Computed values

Q: What does r2SCAN meta-GGA give for an O atom (bonded to 2 Ga and 1 Zn at 1.78 to 2.09 Å) in a-InGaZnO₄ model prepared by cooling at 270 K/ps (quenched structure 1, no defects) (remark: such values missed their lab check; a learned potential made the glass)?
A: The quadrupole coupling C_Q of ¹⁷O is 4.86 MHz and the field-gradient asymmetry η is 0.34.

Task: estimate the LAK on r²SCAN geometries result for an O atom (bonded to 3 In and 1 Ga at 1.84 to 2.37 Å) in amorphous In-Ga mixed oxide with a molar In-to-Ga ratio of 1:1 (quenched structure 4, no defects) (remark: such values missed their lab check; a learned potential made the glass).
Answer: quadrupole coupling C_Q of ¹⁷O -2.30 MHz

Task: estimate the HSE06 on r²SCAN geometries result for an O atom (bonded to 3 In; 3.89 Å from the defect) at interstitial H (charge -1; as a hydroxyl; nearest metals Zn at 2.5 Å, In at 2.6 Å, In at 2.7 Å, In at 3.4 Å and In at 3.6 Å) in In-Ga-Zn oxide (amorphous, 10:1:1 metal atomic ratio) (remark: such values missed their lab check; a learned potential made the glass; it may ionize in a larger cell; metals trap two of the electrons, and in HSE06 such forms are almost never as stable as charge +1; includes a lasting rearrangement of the glass).
Answer: quadrupole coupling C_Q of ¹⁷O 5.77 MHz

Q: What does HSE06 on r²SCAN geometries give for an O atom (bonded to 3 Ga at 1.80 to 1.89 Å) in a-Ga₂O₃ (quenched structure 2, no defects) (remark: such values missed their lab check; a learned potential made the glass)?
A: The quadrupole coupling C_Q of ¹⁷O is 4.49 MHz.

Q: What does LAK on r²SCAN geometries give for an O atom (bonded to 1 Ga and 3 Zn; 3.06 Å from the defect) at interstitial H (charge -1; as H on metal; nearest metals Zn at 1.6 Å, Zn at 1.6 Å, In at 2.7 Å, Zn at 3.1 Å and Zn at 3.2 Å) in In-Ga-Zn oxide (amorphous, 1:3:6 metal atomic ratio) (remark: such values missed their lab check; a learned potential made the glass; usually not the lowest form at this charge; includes a lasting rearrangement of the glass)?
A: The quadrupole coupling C_Q of ¹⁷O is 2.03 MHz.

Q: What does HSE06 on r²SCAN geometries give for an O atom (neighbours Ga at 1.98 Å (which has 4 O), In at 2.13 Å (5 O), In at 2.24 Å (6 O), In at 2.25 Å (6 O); 2.62 Å from the defect) at an O vacancy holding two H (charge 0; as two H on metals; the missing O was bonded to 2 In and 2 Ga; nearest metals Ga at 2.1 Å, In at 2.1 Å, Ga at 2.2 Å, In at 2.5 Å and Ga at 3.3 Å) in amorphous In-Ga oxide (In:Ga = 3:1) (remark: such values missed their lab check; a learned potential made the glass)?
A: The quadrupole coupling C_Q of ¹⁷O is 2.31 MHz and the field-gradient asymmetry η is 0.37.

Q: What does r2SCAN meta-GGA give for an O atom (neighbours Ga at 1.86 Å (which has 3 O), Ga at 1.87 Å (4 O), In at 2.33 Å (5 O), In at 2.47 Å (6 O); 2.11 Å from the defect) at an O vacancy holding one H (charge +1; as H on metal; the missing O was bonded to 1 In and 2 Ga; nearest metals Ga at 1.7 Å, Ga at 1.9 Å, In at 2.2 Å, Ga at 3.4 Å and In at 3.4 Å) in amorphous In-Ga-Zn oxide (In:Ga:Zn = 1:4:1) (remark: such values missed their lab check; a learned potential made the glass)?
A: The quadrupole coupling C_Q of ¹⁷O is -3.81 MHz and the field-gradient asymmetry η is 0.35.

Task: estimate the r2SCAN meta-GGA result for an O atom (bonded to 2 In and 1 Ga; 2.69 Å from the defect) at an O vacancy (charge +2; the missing O was bonded to 2 In, 1 Ga and 1 Zn; nearest metals Zn at 2.5 Å, In at 2.8 Å, Ga at 2.8 Å, In at 3.3 Å and In at 3.5 Å) in In-Ga-Zn oxide (amorphous, 3:2:1 metal atomic ratio) (remark: such values missed their lab check; a learned potential made the glass; includes a lasting rearrangement of the glass; the sign means little, as η is near 1).
Answer: quadrupole coupling C_Q of ¹⁷O -2.64 MHz and field-gradient asymmetry η 0.98

Q: What does LAK on r²SCAN geometries give for an O atom (bonded to 1 In, 1 Ga and 1 Zn; 3.35 Å from the defect) at interstitial H (charge -1; as H on metal; nearest metals Zn at 1.6 Å, Zn at 2.0 Å, Ga at 2.5 Å, In at 3.2 Å and In at 3.2 Å) in In-Ga-Zn oxide (amorphous, 4:2:3 metal atomic ratio) (remark: such values missed their lab check; a learned potential made the glass; usually not the lowest form at this charge)?
A: The quadrupole coupling C_Q of ¹⁷O is 5.46 MHz.

Task: estimate the HSE06 on r²SCAN geometries result for an O atom (bonded to 3 Ga; 3.05 Å from the defect) (the higher in coupling of 2 such) at an O vacancy (charge 0; the missing O was bonded to 3 Ga; nearest metals Ga at 1.5 Å, Ga at 1.6 Å, Ga at 2.3 Å, In at 3.1 Å and Ga at 3.4 Å) in amorphous In-Ga oxide (In:Ga = 1:5) (remark: such values missed their lab check; a learned potential made the glass).
Answer: quadrupole coupling C_Q of ¹⁷O 7.55 MHz

Q: What does HSE06 on r²SCAN geometries give for an O atom (bonded to 2 In and 1 Ga; 2.99 Å from the defect) at interstitial H (charge -1; as H on metal; nearest metals In at 1.8 Å, In at 2.0 Å, In at 2.9 Å, In at 3.0 Å and Ga at 3.0 Å) in In-Ga-Zn oxide (amorphous, 4:1:1 metal atomic ratio) (remark: such values missed their lab check; a learned potential made the glass; usually not the lowest form at this charge)?
A: The quadrupole coupling C_Q of ¹⁷O is 5.78 MHz.

Task: estimate the LAK on r²SCAN geometries result for an O atom (neighbours In at 2.07 Å (which has 5 O), In at 2.12 Å (6 O), In at 2.14 Å (5 O), In at 2.45 Å (5 O); 2.38 Å from the defect) at an O vacancy holding one H (charge +1; as H on metal; the missing O was bonded to 3 In and 1 Zn; nearest metals Zn at 1.8 Å, In at 2.1 Å, In at 2.3 Å, In at 2.6 Å and In at 3.4 Å) in amorphous In-Zn mixed oxide with a molar In-to-Zn ratio of 2:1 (remark: such values missed their lab check; a learned potential made the glass; the sign means little, as η is near 1).
Answer: quadrupole coupling C_Q of ¹⁷O -2.16 MHz and field-gradient asymmetry η 0.85